Computed values

| crystal | system | theory | remark | result |
|---|---|---|---|---|
| amorphous In-Ga-Zn-O (In:Ga:Zn = 2:1:3) | O atom (bonded to 1 In and 3 Zn; 3.05 Å from the defect) at an O vacancy (charge +2; the missing O was bonded to 2 In and 2 Zn; nearest metals Zn at 2.1 Å, In at 2.3 Å, In at 2.3 Å, Zn at 2.4 Å and Zn at 3.5 Å) | r2SCAN | such values missed their lab check; a learned potential made the glass | ¹⁷O quadrupolar coupling constant C_Q -2.36 MHz; asymmetry parameter η of the electric field gradient tensor 0.71 |
| non-crystalline Ga-Zn oxide of metal composition Ga:Zn = 1:1 | O atom (bonded to 1 Ga and 2 Zn; 3.27 Å from the defect) at an O vacancy (charge 0; the missing O was bonded to 2 Ga and 1 Zn; nearest metals Zn at 1.4 Å, Ga at 1.7 Å, Ga at 3.0 Å, Ga at 3.1 Å and Ga at 3.4 Å) | LAK on r2SCAN geometries | such values missed their lab check; a learned potential made the glass | ¹⁷O quadrupolar coupling constant C_Q 4.47 MHz |
| non-crystalline In-Ga oxide of metal composition In:Ga = 1:2 | O atom (bonded to 2 In and 2 Ga; 3.88 Å from the defect) at an O vacancy holding one H (charge +1; as H on metal; the missing O was bonded to 3 In and 1 Ga; nearest metals Ga at 1.9 Å, In at 2.1 Å, In at 2.3 Å, In at 2.7 Å and In at 3.6 Å) | r2SCAN | such values missed their lab check; a learned potential made the glass; the sign means little, as η is near 1 | ¹⁷O quadrupolar coupling constant C_Q 2.92 MHz; asymmetry parameter η of the electric field gradient tensor 0.96 |
| amorphous In2O3 | O atom (bonded to 3 In; 3.59 Å from the defect) at interstitial H (charge -1; as H on metal; nearest metals In at 1.7 Å, In at 3.1 Å, In at 3.1 Å, In at 3.2 Å and In at 3.5 Å) | LAK on r2SCAN geometries | such values missed their lab check; a learned potential made the glass; usually not the lowest form at this charge; includes a lasting rearrangement of the glass | ¹⁷O quadrupolar coupling constant C_Q 5.22 MHz |
| amorphous In-Ga-Zn oxide (In:Ga:Zn = 2:1:2) | O atom (bonded to 1 In, 1 Ga and 1 Zn; 2.50 Å from the defect) at an O vacancy with one H 3.5 Å away (charge -1; as H on metal; the missing O was bonded to 1 In, 1 Ga and 1 Zn; the metals nearest to the vacant site are Zn at 1.7 Å, In at 1.9 Å, In at 2.4 Å, Zn at 3.3 Å and In at 3.4 Å) | HSE06 on r2SCAN geometries | such values missed their lab check; a learned potential made the glass; it may ionize in a larger cell; metals trap two of the electrons, and in HSE06 such forms are almost never as stable as charge +1 | ¹⁷O quadrupolar coupling constant C_Q 4.65 MHz |
| non-crystalline In-Zn oxide of metal composition In:Zn = 1:3 | O atom (bonded to 2 In and 2 Zn; 3.40 Å from the defect) at an O vacancy holding two H (charge 0; as two H on metals; the missing O was bonded to 3 In and 1 Zn; nearest metals In at 1.7 Å, Zn at 2.3 Å, In at 2.4 Å, In at 2.7 Å and In at 3.6 Å) | LAK on r2SCAN geometries | such values missed their lab check; a learned potential made the glass | ¹⁷O quadrupolar coupling constant C_Q 2.62 MHz |
| amorphous In-Ga-Zn-O (In:Ga:Zn = 4:1:1) | O atom (bonded to 4 In; to 2 In and 1 Ga without the defect; 1.91 Å from the defect) at an O vacancy with one H 3.5 Å away (charge -1; as H on metal; the missing O was bonded to 2 In and 1 Ga; the metals nearest to the vacant site are In at 1.7 Å, In at 1.8 Å, In at 2.1 Å, In at 3.0 Å and In at 3.6 Å) | HSE06 on r2SCAN geometries | such values missed their lab check; a learned potential made the glass; it may ionize in a larger cell; metals trap two of the electrons, and in HSE06 such forms are almost never as stable as charge +1; the sign means little, as η is near 1 | ¹⁷O quadrupolar coupling constant C_Q 3.33 MHz |
| non-crystalline In-Zn oxide of metal composition In:Zn = 2:1 | O atom (bonded to 2 In and 2 Zn at 1.99 to 2.32 Å), melt-quench model no. 8, without defects | r2SCAN | such values missed their lab check; a learned potential made the glass | ¹⁷O quadrupolar coupling constant C_Q 2.39 MHz; asymmetry parameter η of the electric field gradient tensor 0.16 |
| amorphous In-Zn oxide (In:Zn = 5:1) | O atom (neighbours In at 2.05 Å (which has 5 O), In at 2.16 Å (5 O), Zn at 2.16 Å (5 O), Zn at 2.30 Å (4 O); 2.85 Å from the defect) at an O vacancy holding one H (charge +1; as H on metal; the missing O was bonded to 2 In and 1 Zn; nearest metals Zn at 1.9 Å, In at 2.2 Å, In at 2.5 Å, Zn at 3.2 Å and In at 3.2 Å) | r2SCAN | such values missed their lab check; a learned potential made the glass | ¹⁷O quadrupolar coupling constant C_Q 3.29 MHz; asymmetry parameter η of the electric field gradient tensor 0.73 |
| amorphous InGaZnO4 of low density (5.24 g/cm³) | O atom (bonded to 2 Ga and 1 Zn; 3.24 Å from the defect) at an O vacancy (charge +2; the missing O was bonded to 1 In, 1 Ga and 1 Zn; nearest metals Ga at 2.4 Å, In at 2.5 Å, Zn at 2.6 Å, Ga at 2.8 Å and Zn at 3.3 Å) | r2SCAN | such values missed their lab check; a learned potential made the glass | ¹⁷O quadrupolar coupling constant C_Q 5.61 MHz; asymmetry parameter η of the electric field gradient tensor 0.32 |
| amorphous In-Ga oxide (In:Ga = 1:1) | O atom (bonded to 2 In and 1 Ga; to 2 In and 2 Ga without the defect; 2.78 Å from the defect) at an O vacancy holding two H (charge 0; as two H on metals; the missing O was bonded to 3 In and 1 Ga; nearest metals In at 1.9 Å, In at 2.1 Å, Ga at 2.4 Å, In at 2.5 Å and In at 3.9 Å) | r2SCAN | such values missed their lab check; a learned potential made the glass | ¹⁷O quadrupolar coupling constant C_Q 4.40 MHz; asymmetry parameter η of the electric field gradient tensor 0.62 |
| amorphous In-Ga-Zn-O (In:Ga:Zn = 1:2:1) | O atom (bonded to 1 In, 1 Ga and 1 Zn; 3.20 Å from the defect) at interstitial H (charge -1; as a hydroxyl; nearest metals Zn at 2.2 Å, Ga at 2.2 Å, In at 2.7 Å, Zn at 2.8 Å and Ga at 3.1 Å) | HSE06 on r2SCAN geometries | such values missed their lab check; a learned potential made the glass; metals trap two of the electrons, and in HSE06 such forms are almost never as stable as charge +1 | ¹⁷O quadrupolar coupling constant C_Q 5.01 MHz |
| amorphous In-Ga-Zn oxide (In:Ga:Zn = 3:1:2) | O atom (bonded to 1 Ga and 3 Zn; to 1 Ga and 2 Zn without the defect; 2.88 Å from the defect) at an O vacancy with one H 2.8 Å away (charge -1; as H on metal; the missing O was bonded to 2 In, 1 Ga and 1 Zn; the metals nearest to the vacant site are In at 1.5 Å, In at 2.1 Å, Zn at 2.2 Å, Ga at 2.2 Å and Ga at 3.4 Å) | LAK on r2SCAN geometries | such values missed their lab check; a learned potential made the glass; metals trap two of the electrons, and in HSE06 such forms are almost never as stable as charge +1 | ¹⁷O quadrupolar coupling constant C_Q -3.38 MHz |
| non-crystalline In-Zn oxide of metal composition In:Zn = 1:1 | O atom (bonded to 1 In and 2 Zn; 3.15 Å from the defect) at an O vacancy holding one H (charge -1; as H on metal; the missing O was bonded to 1 In and 2 Zn; nearest metals Zn at 1.8 Å, In at 2.4 Å, Zn at 2.4 Å, In at 3.4 Å and Zn at 3.7 Å) | r2SCAN | such values missed their lab check; a learned potential made the glass; it may ionize in a larger cell; metals trap two of the electrons, and in HSE06 such forms are almost never as stable as charge +1 | ¹⁷O quadrupolar coupling constant C_Q 4.48 MHz; asymmetry parameter η of the electric field gradient tensor 0.47 |
| amorphous In-Ga-Zn-O (In:Ga:Zn = 2:3:1) | O atom (bonded to 2 Ga and 2 Zn; 3.95 Å from the defect) at an O vacancy holding two H (charge +2; as one H on metal and a hydroxyl; the missing O was bonded to 2 In and 2 Ga; nearest metals Ga at 1.9 Å, Ga at 2.4 Å, In at 2.5 Å, In at 3.0 Å and In at 3.4 Å) | HSE06 on r2SCAN geometries | such values missed their lab check; a learned potential made the glass | ¹⁷O quadrupolar coupling constant C_Q 3.92 MHz |
| non-crystalline In-Zn oxide of metal composition In:Zn = 1:5 | O atom (bonded to 1 In and 3 Zn; 3.93 Å from the defect) at interstitial H (charge +1; as a hydroxyl; nearest metals Zn at 2.2 Å, Zn at 2.3 Å, Zn at 2.4 Å, Zn at 2.5 Å and Zn at 2.6 Å) | HSE06 on r2SCAN geometries | such values missed their lab check; a learned potential made the glass | ¹⁷O quadrupolar coupling constant C_Q 0.53 MHz |
| amorphous In-Ga-Zn-O (In:Ga:Zn = 3:2:1) | O atom (bonded to 3 In and 1 Zn; 2.89 Å from the defect) at an O vacancy (charge 0; the missing O was bonded to 2 In, 1 Ga and 1 Zn; nearest metals Zn at 1.5 Å, Ga at 1.7 Å, In at 2.2 Å, In at 2.7 Å and In at 3.2 Å) | LAK on r2SCAN geometries | such values missed their lab check; a learned potential made the glass | ¹⁷O quadrupolar coupling constant C_Q -1.66 MHz |
| non-crystalline In-Ga oxide of metal composition In:Ga = 2:1 | O atom (bonded to 2 In and 2 Ga; 2.85 Å from the defect) at an O vacancy holding two H (charge 0; as two H on metals; the missing O was bonded to 1 In and 2 Ga; nearest metals Ga at 1.9 Å, Ga at 2.0 Å, In at 2.5 Å, In at 3.1 Å and In at 3.3 Å) | LAK on r2SCAN geometries | such values missed their lab check; a learned potential made the glass | ¹⁷O quadrupolar coupling constant C_Q -2.42 MHz |
| non-crystalline Ga-Zn oxide of metal composition Ga:Zn = 2:1 | O atom (bonded to 2 Ga and 1 Zn; 3.86 Å from the defect) at interstitial H (charge -1; as H on metal; nearest metals Zn at 1.7 Å, Ga at 1.7 Å, Ga at 2.8 Å, Ga at 3.0 Å and Ga at 3.4 Å) | HSE06 on r2SCAN geometries | such values missed their lab check; a learned potential made the glass; usually not the lowest form at this charge | ¹⁷O quadrupolar coupling constant C_Q 6.73 MHz |
| non-crystalline Ga-Zn oxide of metal composition Ga:Zn = 1:5 | O atom (bonded to 1 Ga and 3 Zn; 2.86 Å from the defect) at an O vacancy holding two H (charge +2; as one H on metal and a hydroxyl; the missing O was bonded to 1 Ga and 3 Zn; nearest metals Ga at 1.7 Å, Zn at 2.1 Å, Zn at 2.1 Å, Zn at 2.3 Å and Zn at 3.4 Å) | LAK on r2SCAN geometries | such values missed their lab check; a learned potential made the glass | ¹⁷O quadrupolar coupling constant C_Q 2.89 MHz |
| non-crystalline In-Ga oxide of metal composition In:Ga = 3:1 | O atom (bonded to 1 In and 3 Ga; 3.38 Å from the defect) at an O vacancy (charge +2; the missing O was bonded to 3 In and 1 Ga; nearest metals In at 2.0 Å, In at 2.0 Å, Ga at 2.2 Å, In at 2.6 Å and Ga at 3.7 Å) | LAK on r2SCAN geometries | such values missed their lab check; a learned potential made the glass | ¹⁷O quadrupolar coupling constant C_Q 2.76 MHz |
| amorphous In-Ga-Zn oxide (In:Ga:Zn = 1:1:4) | O atom (bonded to 4 Zn at 1.92 to 1.99 Å), defect-free, quenched sample 6 | r2SCAN | such values missed their lab check; a learned potential made the glass | ¹⁷O quadrupolar coupling constant C_Q 1.72 MHz; asymmetry parameter η of the electric field gradient tensor 0.76 |
| amorphous In-Ga-Zn-O (In:Ga:Zn = 1:3:2) | O atom (bonded to 1 In, 1 Ga and 1 Zn; 3.15 Å from the defect) at an O vacancy (charge 0; the missing O was bonded to 2 In, 1 Ga and 1 Zn; nearest metals In at 1.8 Å, Zn at 1.9 Å, In at 2.3 Å, Zn at 3.2 Å and Ga at 3.2 Å) | HSE06 on r2SCAN geometries | such values missed their lab check; a learned potential made the glass; includes a lasting rearrangement of the glass | ¹⁷O quadrupolar coupling constant C_Q 4.04 MHz |
| non-crystalline Ga-Zn oxide of metal composition Ga:Zn = 1:2 | O atom (bonded to 1 Ga and 3 Zn; 3.57 Å from the defect) at interstitial H (charge -1; as a hydroxyl; nearest metals Ga at 2.3 Å, Zn at 2.4 Å, Ga at 2.6 Å, Ga at 2.7 Å and Zn at 2.8 Å) | LAK on r2SCAN geometries | such values missed their lab check; a learned potential made the glass; it may ionize in a larger cell; metals trap two of the electrons, and in HSE06 such forms are almost never as stable as charge +1 | ¹⁷O quadrupolar coupling constant C_Q -2.31 MHz |